First-principles data

* amorphous SiO2 film with W(110) top and bottom electrodes and 1.8 × 10¹⁴ cm⁻² of extra oxygen, O atom (bonded to 1 Si at 1.64 Å and 2 W at 2.07 to 2.20 Å; 2.5 Å from the defect's centre; 1.6 Å into the amorphous SiO2 from the electrode's outer plane) at a W vacancy (in the electrode's outer plane) in a stack: PBEsol ΔSCF on r2SCAN geometries (remark: atoms' shifts narrowly missed their lab check; one small model of the interface; the stack has a lower, rebuilt form; the shift's zero is unsure by a few tenths of an eV) O 1s CLS vs. the mean BE 3–5.5 Å from the metal in defect-free a-SiO2 -1.04 eV, initial-state term of ΔEB(O 1s) relative to the mean EB at 3–5.5 Å from the metal in defect-free amorphous SiO2 0.45 eV, final-state binding-energy shift ΔE_final of O 1s w.r.t. the site average in pristine a-SiO2 at a distance of 3 to 5.5 Å from the metal -1.49 eV
* non-crystalline In–Ga–Zn oxide with [In]:[Ga]:[Zn] = 1:4:1, O atom (neighbours Ga at 1.92 Å (which has 6 O), Ga at 2.04 Å (5 O), In at 2.12 Å (6 O), In at 2.28 Å (6 O)), quenched sample no. 8, free of defects: LAK ΔSCF on r2SCAN geometries (remark: not checked against measurements; a learned potential made the glass) O 1s core-level shift (CLS) from the mean O binding energy in the pristine film -0.31 eV
* amorphous In-Ga-Zn oxide (In:Ga:Zn = 3:1:1), O atom (neighbours Zn at 1.84 Å (which has 4 O), Ga at 1.87 Å (4 O), In at 2.16 Å (6 O); 2.16 Å from the defect) at an O vacancy (charge +2; the missing O was bonded to 1 In, 1 Ga and 1 Zn; nearest metals In at 2.1 Å, Ga at 2.1 Å, Zn at 2.4 Å, In at 3.2 Å and Ga at 3.3 Å): LAK ΔSCF on r2SCAN geometries (remark: not checked against measurements; a learned potential made the glass; without the cell's charged background, about 0.2 eV higher per unit of positive charge) O 1s core-level shift (CLS) from the mean O binding energy in the pristine film 0.31 eV
* non-crystalline In–Ga–Zn oxide with [In]:[Ga]:[Zn] = 2:1:3, O atom (neighbours Zn at 1.92 Å (which has 4 O), Ga at 2.07 Å (5 O), Zn at 2.24 Å (5 O), In at 2.30 Å (5 O), In at 2.34 Å (5 O); 2.88 Å from the defect) at an O vacancy (charge +2; the missing O was bonded to 3 In and 1 Zn; nearest metals In at 2.3 Å, In at 2.3 Å, In at 2.4 Å, Zn at 2.8 Å and Zn at 3.3 Å): r2SCAN ΔSCF (remark: not checked against measurements; a learned potential made the glass; without the cell's charged background, about 0.2 eV higher per unit of positive charge) O 1s core-level shift (CLS) from the mean O binding energy in the pristine film 0.19 eV
* non-crystalline Ga-Zn oxide of metal composition Ga:Zn = 5:1, O atom (neighbours Ga at 1.85 Å (which has 4 O), Ga at 1.90 Å (4 O), Ga at 1.91 Å (5 O); 2.31 Å from the defect) at an O vacancy with one H 2.1 Å away (charge -1; as H on metal; the missing O was bonded to 3 Ga; the metals nearest to the vacant site are Ga at 1.5 Å, Ga at 1.7 Å, Ga at 2.5 Å, Ga at 3.5 Å and Zn at 3.5 Å): LAK ΔSCF on r2SCAN geometries (remark: not checked against measurements; a learned potential made the glass; metals trap two of the electrons; without the cell's charged background, about 0.2 eV higher per unit of positive charge) O 1s core-level shift (CLS) from the mean O binding energy in the pristine film -0.59 eV
* anatase TiO2 [I41/amd], Mg on Ti's site next to Y on Ti's site, charge -1, atom: O with 1 O at 1.49 Å, 1 Mg at 1.98 Å, 1 Ti at 2.02 Å and 1 Y at 2.25 Å, 2.0 Å from the defect: r2SCAN ΔSCF (remark: such values missed their lab check) ΔBE(O 1s) vs. defect-free bulk 2.40 eV, initial-state contribution to the O 1s core-level shift relative to the perfect crystal 1.82 eV, screening contribution to the O 1s binding-energy shift with respect to the pristine crystal 0.58 eV
* SiO2 on Si0.5Ge0.5(001) pseudomorphic to Si, O atom (bonded to 2 Si at 1.62 to 1.65 Å with an angle of 132°; 3.1 Å from the defect's centre; 1.5 Å into the amorphous SiO2 from the interface) at a Si dangling bond (backed by two Si and one Ge, a centre of the Pb family) (charge 0; spin moment 1 μB; 0.9 Å into the Si0.5Ge0.5 from the interface) in a stack: HSE06 ΔSCF (remark: atoms' shifts narrowly missed their lab check; one small model of the interface; the alloy is an ordered stand-in; the mean of any spin-split line) change in the same atom's O 1s binding energy on introducing the defect -0.03 eV
* non-crystalline In–Ga–Zn oxide with [In]:[Ga]:[Zn] = 1:1:2, O atom (neighbours Ga at 1.83 Å (which has 4 O), Zn at 1.91 Å (4 O), In at 2.31 Å (6 O); 2.6 Å from the defect) at interstitial H (charge -1; as H on metal; nearest metals Zn at 1.6 Å, Zn at 1.9 Å, Ga at 2.5 Å, Zn at 2.6 Å and Ga at 3.0 Å): LAK ΔSCF on r2SCAN geometries (remark: not checked against measurements; a learned potential made the glass; usually not the lowest form at this charge; without the cell's charged background, about 0.2 eV higher per unit of positive charge) O 1s core-level shift (CLS) from the mean O binding energy in the pristine film -0.78 eV
* ordered Hf0.5Zr0.5O2 [Pc, monoclinic], complex formed by substitutional Mg on the Hf site and substitutional Ti on the Hf site, polar orthorhombic phase, Hf and Zr in alternate (001) planes, charge 0, atom: O with 1 O at 1.50 Å, 1 Mg at 2.03 Å and 2 Zr at 2.34 to 2.36 Å, 2.0 Å from the defect: r2SCAN ΔSCF (remark: such values missed their lab check) O 1s XPS chemical shift vs. the equivalent site in the defect-free crystal 2.09 eV, O 1s BE shift referenced to the mean over O sites in the pristine host 2.31 eV, initial-state component of the oxygen 1s XPS chemical shift, referenced to the same crystallographic site in the defect-free host 2.05 eV, final-state term of the O 1s CLS (referenced to the equivalent site in the defect-free bulk) 0.04 eV
* pristine (-111) facet of m-ZrO2, O atom (bonded to C) of intact adsorbed CO, coverage 0.75 × 10¹⁴ cm⁻²: PBEsol ΔSCF on r2SCAN+rVV10 geometries (remark: not checked against measurements; less sure, as electrons probably drifted into a level that the hole pulls down) O 1s binding energy minus that of O bonded to C in gaseous CO -2.25 eV
* non-crystalline In-Zn oxide of metal composition In:Zn = 2:1, O atom (neighbours Zn at 1.94 Å (which has 4 O), Zn at 1.95 Å (4 O), Zn at 1.96 Å (4 O), Zn at 1.97 Å (4 O); 2.59 Å from the defect) at an O vacancy holding one H (charge +1; as H on metal; the missing O was bonded to 2 In and 2 Zn; nearest metals Zn at 2.2 Å, Zn at 2.3 Å, In at 2.3 Å, In at 2.6 Å and In at 3.0 Å): r2SCAN ΔSCF (remark: not checked against measurements; a learned potential made the glass; without the cell's charged background, about 0.2 eV higher per unit of positive charge) O 1s core-level shift (CLS) from the mean O binding energy in the pristine film 0.57 eV
* SiO2 on (001) silicon, O atom (bonded to 2 Si at 1.61 to 1.62 Å with an angle of 138°; 3.8 Å from the defect's centre; 0.3 Å into the Si from the interface) at C on Si's site with added H (charge 0; spin moment 1 μB; 3.7 Å into the Si from the interface) in a stack: PBEsol ΔSCF on HSE06 geometries (remark: atoms' shifts narrowly missed their lab check; one small model of the interface; the mean of any spin-split line) change in the same atom's O 1s binding energy on introducing the defect -0.04 eV
* non-crystalline Ga-Zn oxide of metal composition Ga:Zn = 1:1, O atom (neighbours Ga at 1.88 Å (which has 4 O), Ga at 1.89 Å (4 O), Zn at 1.99 Å (4 O); 2.38 Å from the defect) at an O vacancy holding one H (charge +1; as H on metal; the missing O was bonded to 2 Ga and 2 Zn; nearest metals Ga at 1.8 Å, Ga at 2.1 Å, Zn at 2.4 Å, Zn at 2.4 Å and Zn at 3.5 Å): r2SCAN ΔSCF (remark: not checked against measurements; a learned potential made the glass; without the cell's charged background, about 0.2 eV higher per unit of positive charge) O 1s core-level shift (CLS) from the mean O binding energy in the pristine film 0.25 eV
* non-crystalline In–Ga–Zn oxide with [In]:[Ga]:[Zn] = 2:3:1, O atom (of a hydroxyl; neighbours Ga at 1.95 Å (which has 5 O), In at 2.18 Å (6 O), In at 2.51 Å (5 O); H at 0.982 Å; 0.98 Å from the defect) at interstitial H (charge -1; as a hydroxyl; nearest metals Ga at 2.5 Å, In at 2.6 Å, In at 2.7 Å, In at 3.0 Å and In at 3.2 Å): LAK ΔSCF on r2SCAN geometries (remark: a learned potential made the glass; it may ionize in a larger cell; metals trap two of the electrons, and in HSE06 such forms are almost never as stable as charge +1; without the cell's charged background, about 0.2 eV higher per unit of positive charge) O 1s core-level shift (CLS) from the mean O binding energy in the pristine film 1.56 eV
* 1L MoS2 covered by amorphous HfO2, O atom (bonded to 4 Hf at 2.02 to 2.70 Å; 2.3 Å from the defect's centre; 4.7 Å into the amorphous HfO2 from the interface) at an O vacancy (charge 0; 5.1 Å into the amorphous HfO2 from the interface) in a stack: PBEsol ΔSCF on HSE06+D3(BJ) geometries (remark: atoms' shifts narrowly missed their lab check; one small model of the interface) change in the same atom's O 1s binding energy on introducing the defect 0.06 eV, initial-state contribution to the O 1s core-level shift relative to the same atom without the defect 0.19 eV, final-state relaxation contribution to the O 1s BE shift vs. the same atom with no defect -0.13 eV
* monoclinic HfO2 [P2_1/c, monoclinic], complex formed by substitutional Ti on the Hf site and an interstitial N atom, charge -1, on the O site with 3 Hf at 2.04 to 2.14 Å, atom: O with 1 N at 1.46 Å, 1 Ti at 1.95 Å and 2 Hf at 2.17 to 2.72 Å, part of the defect: r2SCAN ΔSCF (remark: such values missed their lab check) O 1s BE shift referenced to the mean over O sites in the pristine host 0.92 eV, initial-state term of ΔEB(O 1s) (reference: mean over O sites in the perfect lattice) 1.16 eV, final-state term of the O 1s CLS (referenced to the mean of all O sites in the defect-free bulk) -0.24 eV